DFT results

formula	symmetry	functional	remark	E_form [eV/atom]
Ni2Gd2Mg3	#65	HSE06	doubtful: it includes the strain energy of another functional's geometry	-0.2
Ag3Au2	#43	LDA	doubtful: it includes the strain energy of another functional's geometry	0.0
V4WRu	P4/mmm	r²SCAN+SOC	doubtful: it includes the strain energy of another functional's geometry	-0.2
ordered Sr0.5Ca0.5Y2O4	#216	BLYP	-	-3.7
ZnPd6La2	#164	HSE06	doubtful: it includes the strain energy of another functional's geometry	-0.9
ordered GeSe0.5Te0.5	#160	rev-vdW-DF2	-	-0.1
LuYSrF8	#5	HSE06	-	-4.2
SnSrF6	#225	LDA	doubtful: it includes the strain energy of another functional's geometry	-3.2
ordered ZnS0.2Se0.4Te0.4	#119	r²SCAN+D4	-	-0.7
Na2Li2HfO4	C2/m	SevenNet-l3i5+D3(BJ) (machine-learned potential)	-	-2.4
Sc6GeTe2S3	#5	r²SCAN+SOC	doubtful: it includes the strain energy of another functional's geometry	-1.6
VMo2B2	P4/mbm	r²SCAN+SOC	doubtful: it includes the strain energy of another functional's geometry	-0.6
AgCuCo8W2Nb4	#69	r2SCAN	-	0.2
InGa3Se4	Cm	rVV10	-	-0.5
ZrMn6AlSn5	P-6m2	PBEsol	-	-0.2
Sc3SiSe2	#71	PET-OMat-S (machine-learned potential)	-	-1.4
PdBaSe2	#63	MS2	doubtful: it includes the strain energy of another functional's geometry	-1.2
Mo2CrWZr2	#12	TM	-	-0.1
CuNiMg4	#124	r2SCAN	-	-0.1
GaZnSr	#194	r2SCAN	-	-0.4
CuYBaSe3	#11	HSE06	-	-1.8
Ba3Zn2Pb4	C2/m	r2SCAN	-	-0.6
Al5CuPtCo	#99	HSE06	doubtful: it includes the strain energy of another functional's geometry	-0.5
ordered Zn0.5Cd0.5SbTe2Cl	#12	PBEsol	-	-0.4
HfTe4	#124	vdW-DF-cx	doubtful: it includes the strain energy of another functional's geometry	-0.5
NiMnSe2S2	#8	rev-vdW-DF2	-	-0.4
AlIn5P2As4	#156	PBEsol	-	-0.2
Cu12IrNi	#2	r2SCAN	-	0.0
γ-TaNO	-	r2SCAN	-	-2.2
TiLi2Cs2Se4	#21	MACE-MPA-0 (machine-learned potential)	-	-1.3
Bi4Se3O4	#38	LDA	doubtful: it includes the strain energy of another functional's geometry	-0.8
CdTlAg8Sc10	#139	PET-MAD-S 1.6 (machine-learned potential)	-	-0.3